DFT results

r2SCAN predicts that FeZn2Al6 in P-62m (+0.5% biaxial strain in the (0001) plane) has a length of lattice vector a of 7.125 Å, a lattice constant c of 2.997 Å, a density ρ of 4.392 g/cc, an average nearest-neighbor distance ⟨dNN⟩ of 2.528 Å, a minimum distance from Fe to its nearest neighbors of 2.428 Å and a first-shell Fe bond distance (max.) of 2.589 Å.
PBEsol predicts that CdAgRbS2 in P2/c has a calculated Eg of 1.84 eV.
HSE06 predicts that Ga2Ag2STe3 in P1 (ordering with P1 symmetry, 67% of pairs unlike) has a calculated Eg of 1.39 eV.
MACE-MPA-0 (machine-learned potential) gives VRh3As4 in Pm a mean atomic volume of 15.9 Å³ per atom.
PET-MAD-S 1.6 (machine-learned potential) gives GaInLa6 in P-6m2 (at p = 1 GPa) a mean atomic volume of 30.3 Å³ per atom.
WC gives MoSi2-type AlAu2 a bulk modulus of 159 GPa.
mBEEF gives InRh2Ta2 in I4/mmm a DOS within ~0.2 eV of EF of 0.689 states/eV per atom.
PBEsol gives BaSrAu2S2F2 in P4mm an average electron effective mass of 0.27 mₑ.
r²SCAN+SOC gives Ga2AlZn3Hf in C2/c (remark: doubtful: it includes the strain energy of another functional's geometry) a ΔHf of -0.18 eV atom⁻¹.
PBEsol gives Ir4ScMg in F-43m (under uniaxial strain of +1% in the [111] direction) a mean atomic volume of 16.3 Å³ per atom.
r²SCAN+rVV10+SOC predicts that Sn2Ir2SeS in Pc ((010)-plane biaxial strain: -2.4%) has an average electron effective mass of 1.83 mₑ.
PBEsol gives NbW3Si8 in Cmmm a mean atomic volume of 13.7 Å³ per atom.